Calculated properties

crystal; case; theory; remark; result
cubic SrTiO3 (Pm-3m) with Nb on 12.5% of the Ti sites (2.1×10²¹ cm⁻³); periodic array of neutral dopants, at the undoped r2SCAN lattice, no spin-orbit coupling; TASK on r2SCAN geometries; "not checked against measurements; forms that distort the whole host were lower"; "shift on doping of the lowest level into which the valence band edge splits -0.322 eV; spectral weight of the lowest level into which the valence band edge splits 30 %; shift on doping of the second-lowest level into which the valence band edge splits -0.117 eV; spectral weight of the second-lowest level into which the valence band edge splits 70 %"
Cu-doped ZnTe (F-43m, 5.6×10²⁰ cm⁻³, 3.12% of Zn sites substituted); ordered doping with neutral centers, lattice parameters constrained to undoped r2SCAN+rVV10 values, excluding spin-orbit coupling; TASK on r2SCAN geometries; not checked against measurements; "shift on doping of the lowest level into which the valence band edge splits (minority spin) -0.463 eV; spectral weight of the lowest level into which the valence band edge splits (minority spin) 17 %; shift on doping of the second-lowest level into which the valence band edge splits (minority spin) 0.176 eV; spectral weight of the second-lowest level into which the valence band edge splits (minority spin) 82 %"
InP (F-43m) with F on 3.12% of the P sites (6.1×10²⁰ cm⁻³); periodic array of neutral dopants, at the undoped r2SCAN+rVV10 lattice, site symmetry mm2, no spin-orbit coupling; r²SCAN; "not checked against measurements; another form is close in energy, and other methods may prefer it"; "shift on doping of the lowest level into which the valence band edge splits -0.099 eV; spectral weight of the lowest level into which the valence band edge splits 58 %; shift on doping of the second-lowest level into which the valence band edge splits 0.000 eV; spectral weight of the second-lowest level into which the valence band edge splits 30 %"
Os-doped 2H-WS2 (P63/mmc) with 4.17% of W sites substituted (7.7×10²⁰ cm⁻³); bulk vdW solid, neutral dopant array, undoped-host lattice parameters from r2SCAN+rVV10, site point group mm2, SOC off; r2SCAN on r2SCAN+rVV10 geometries; "not checked against measurements; the valence band edge is ill-defined"; "shift on doping of the lowest level into which the valence band edge splits -0.117 eV; spectral weight of the lowest level into which the valence band edge splits 78 %; shift on doping of the second-lowest level into which the valence band edge splits 0.224 eV; spectral weight of the second-lowest level into which the valence band edge splits 18 %"
P63mc InN containing 2.0×10²¹ cm⁻³ of Si_In substitutional defects (6.25% of In sites); without spin-orbit coupling, periodic arrangement of neutral dopant atoms, undoped bulk r2SCAN cell dimensions; r²SCAN; not checked against measurements; "shift on doping of the lowest level into which the valence band edge splits -0.592 eV; spectral weight of the lowest level into which the valence band edge splits 8 %; shift on doping of the second-lowest level into which the valence band edge splits -0.037 eV; spectral weight of the second-lowest level into which the valence band edge splits 77 %"
c-SrTiO3:Cl (Pm-3m) with Cl_O on 4.17% of O sites, 2.1×10²¹ cm⁻³; without spin-orbit coupling, periodic arrangement of neutral dopant atoms, undoped bulk r2SCAN cell dimensions; LAK on r2SCAN geometries; "not checked against measurements; forms that distort the whole host were lower"; "shift on doping of the lowest level into which the valence band edge splits -0.098 eV; spectral weight of the lowest level into which the valence band edge splits 56 %; shift on doping of the second-lowest level into which the valence band edge splits 0.008 eV; spectral weight of the second-lowest level into which the valence band edge splits 33 %"
2H-phase MoTe2 (P63/mmc) with 6.25% substitution of O for Te (dopant density 1.6×10²¹ cm⁻³); layered crystal in bulk form, neutral dopant superlattice, r2SCAN+rVV10 cell parameters of the undoped host, SOC excluded; r2SCAN on r2SCAN+rVV10 geometries; not checked against measurements; "shift on doping of the lowest level into which the valence band edge splits -0.436 eV; spectral weight of the lowest level into which the valence band edge splits 28 %; shift on doping of the second-lowest level into which the valence band edge splits 0.331 eV; spectral weight of the second-lowest level into which the valence band edge splits 61 %"
2H-MoS2 (P63/mmc) with Ru on 4.17% of the Mo sites (7.7×10²⁰ cm⁻³); bulk layered crystal, periodic array of neutral dopants, at the undoped r2SCAN+rVV10 lattice, site symmetry mm2, no spin-orbit coupling; HSE06 on r2SCAN+rVV10 geometries; "not checked against measurements; another form is close in energy, and other methods may prefer it; the valence band edge is ill-defined"; "shift on doping of the lowest level into which the valence band edge splits -0.154 eV; spectral weight of the lowest level into which the valence band edge splits 60 %; shift on doping of the second-lowest level into which the valence band edge splits 0.108 eV; spectral weight of the second-lowest level into which the valence band edge splits 36 %"